Simulation summary

Q: What does collision-limit rate theory on CCSD(T)//ωB97X-D3(BJ) give for the gas-phase reaction Al(NH2)F2 + NH3 → Al(NH2)2F + HF (remark: the same calculation in ωB97M-V missed its lab check on rates; no saddle was found, and the real rate may be far lower; the pair may be trapped as a complex)?
A: The log10 of an upper bound on the rate constant in cm³ molecule⁻¹ s⁻¹ (100 °C, high-pressure limit) is -22.3, the log10 of an upper bound on the rate constant in cm³ molecule⁻¹ s⁻¹ (200 °C, high-pressure limit) is -19.5, the log10 of an upper bound on the rate constant in cm³ molecule⁻¹ s⁻¹ (300 °C, high-pressure limit) is -17.6 and the log10 of an upper bound on the rate constant in cm³ molecule⁻¹ s⁻¹ (400 °C, high-pressure limit) is -16.3.

Q: What does collision-limit rate theory on ωB97M-V//ωB97X-D3(BJ) give for gas-phase ligand exchange between NbHCl4 and BH3 to form NbH2Cl3 and BH2Cl (remark: not checked against measurements; no saddle was found, and the real rate may be far lower)?
A: The log10 of an upper bound on the rate constant in cm³ molecule⁻¹ s⁻¹ (100 °C, high-pressure limit) is -11.2, the log10 of an upper bound on the rate constant in cm³ molecule⁻¹ s⁻¹ (200 °C, high-pressure limit) is -10.5, the log10 of an upper bound on the rate constant in cm³ molecule⁻¹ s⁻¹ (300 °C, high-pressure limit) is -10.1 and the log10 of an upper bound on the rate constant in cm³ molecule⁻¹ s⁻¹ (400 °C, high-pressure limit) is -9.8.

Task: estimate the collision theory for hard spheres 5 Å across result for the gas-phase abstraction Ru(dmbd)(CO)3 + F → Ru(CH3C(CH2)C(CH2)CH2)(CO)3 + HF (dmbd: 2,3-dimethylbutadiene) (remark: not checked against measurements; no saddle was found, and the real rate may be far lower).
Answer: log10 of an upper bound on the rate constant in cm³ molecule⁻¹ s⁻¹ (100 °C, high-pressure limit) -9.3, log10 of an upper bound on the rate constant in cm³ molecule⁻¹ s⁻¹ (200 °C, high-pressure limit) -9.2, log10 of an upper bound on the rate constant in cm³ molecule⁻¹ s⁻¹ (300 °C, high-pressure limit) -9.2 and log10 of an upper bound on the rate constant in cm³ molecule⁻¹ s⁻¹ (400 °C, high-pressure limit) -9.2

Task: estimate the collision theory for hard spheres 5 Å across result for the gas-phase insertion TiF4 + SiHCl → Ti(SiHClF)F3 (remark: not checked against measurements; no saddle was found, and the real rate may be far lower; may be far slower at low pressure).
Answer: log10 of an upper bound on the rate constant in cm³ molecule⁻¹ s⁻¹ (100 °C, high-pressure limit) -9.5, log10 of an upper bound on the rate constant in cm³ molecule⁻¹ s⁻¹ (200 °C, high-pressure limit) -9.4, log10 of an upper bound on the rate constant in cm³ molecule⁻¹ s⁻¹ (300 °C, high-pressure limit) -9.4 and log10 of an upper bound on the rate constant in cm³ molecule⁻¹ s⁻¹ (400 °C, high-pressure limit) -9.3

Task: estimate the collision-limit rate theory on ωB97M-V//ωB97X-D3(BJ) result for gas-phase ligand exchange between ZrH3Cl and BH3 to form ZrH4 and BH2Cl (remark: not checked against measurements; no saddle was found, and the real rate may be far lower; the pair may be trapped as a complex).
Answer: log10 of an upper bound on the rate constant in cm³ molecule⁻¹ s⁻¹ (100 °C, high-pressure limit) -26.7, log10 of an upper bound on the rate constant in cm³ molecule⁻¹ s⁻¹ (200 °C, high-pressure limit) -23.0, log10 of an upper bound on the rate constant in cm³ molecule⁻¹ s⁻¹ (300 °C, high-pressure limit) -20.6 and log10 of an upper bound on the rate constant in cm³ molecule⁻¹ s⁻¹ (400 °C, high-pressure limit) -18.9

Task: estimate the collision-limit rate theory on r2SCAN-D4//ωB97X-D3(BJ) result for the gas-phase reaction of (acetylacetonato)(1,5-cyclooctadiene) complex Rh(acac)(cod) with H2O2 to form Rh(OOH)(cod) and enol acetylacetone (Hacac: acetylacetone (enol), acac: acetylacetonate, cod: 1,5-cyclooctadiene) (remark: the same calculation in ωB97M-V missed its lab check on rates; no saddle was found, and the real rate may be far lower; a second search found a slower path, over a saddle).
Answer: log10 of an upper bound on the rate constant in cm³ molecule⁻¹ s⁻¹ (100 °C, high-pressure limit) -19.9, log10 of an upper bound on the rate constant in cm³ molecule⁻¹ s⁻¹ (200 °C, high-pressure limit) -17.4, log10 of an upper bound on the rate constant in cm³ molecule⁻¹ s⁻¹ (300 °C, high-pressure limit) -15.7 and log10 of an upper bound on the rate constant in cm³ molecule⁻¹ s⁻¹ (400 °C, high-pressure limit) -14.4

Task: estimate the collision-limit rate theory on CCSD(T)//ωB97X-D3(BJ) result for gas-phase ligand exchange between TiH3Br and SiH4 to form TiH4 and SiH3Br (remark: not checked against measurements; no saddle was found, and the real rate may be far lower).
Answer: log10 of an upper bound on the rate constant in cm³ molecule⁻¹ s⁻¹ (100 °C, high-pressure limit) -29.0, log10 of an upper bound on the rate constant in cm³ molecule⁻¹ s⁻¹ (200 °C, high-pressure limit) -24.8, log10 of an upper bound on the rate constant in cm³ molecule⁻¹ s⁻¹ (300 °C, high-pressure limit) -22.1 and log10 of an upper bound on the rate constant in cm³ molecule⁻¹ s⁻¹ (400 °C, high-pressure limit) -20.2

Task: estimate the collision theory for hard spheres 5 Å across result for the gas-phase insertion Pt(CH3)2(cod) + SiHCl → Pt(SiHClCH3)(CH3)(cod) (cod: 1,5-cyclooctadiene) (remark: not checked against measurements; no saddle was found, and the real rate may be far lower; may be far slower at low pressure).
Answer: log10 of an upper bound on the rate constant in cm³ molecule⁻¹ s⁻¹ (100 °C, high-pressure limit) -9.5, log10 of an upper bound on the rate constant in cm³ molecule⁻¹ s⁻¹ (200 °C, high-pressure limit) -9.5, log10 of an upper bound on the rate constant in cm³ molecule⁻¹ s⁻¹ (300 °C, high-pressure limit) -9.4 and log10 of an upper bound on the rate constant in cm³ molecule⁻¹ s⁻¹ (400 °C, high-pressure limit) -9.4

Task: estimate the collision-limit rate theory on PW6B95-D3(BJ)//ωB97X-D3(BJ) result for gas-phase ligand exchange between Ti(C2H5)2F2 and Zn(C2H5)2 to form Ti(C2H5)3F and Zn(C2H5)F (remark: not checked against measurements; no saddle was found, and the real rate may be far lower).
Answer: log10 of an upper bound on the rate constant in cm³ molecule⁻¹ s⁻¹ (100 °C, high-pressure limit) -24.2, log10 of an upper bound on the rate constant in cm³ molecule⁻¹ s⁻¹ (200 °C, high-pressure limit) -21.0, log10 of an upper bound on the rate constant in cm³ molecule⁻¹ s⁻¹ (300 °C, high-pressure limit) -19.0 and log10 of an upper bound on the rate constant in cm³ molecule⁻¹ s⁻¹ (400 °C, high-pressure limit) -17.5

Task: estimate the collision-limit rate theory on r2SCAN-D4//ωB97X-D3(BJ) result for the gas-phase ligand exchange CuI + SiH(CH3)3 → CuH + SiI(CH3)3 (remark: not checked against measurements; no saddle was found, and the real rate may be far lower).
Answer: log10 of an upper bound on the rate constant in cm³ molecule⁻¹ s⁻¹ (100 °C, high-pressure limit) -17.6, log10 of an upper bound on the rate constant in cm³ molecule⁻¹ s⁻¹ (200 °C, high-pressure limit) -15.9, log10 of an upper bound on the rate constant in cm³ molecule⁻¹ s⁻¹ (300 °C, high-pressure limit) -14.8 and log10 of an upper bound on the rate constant in cm³ molecule⁻¹ s⁻¹ (400 °C, high-pressure limit) -14.1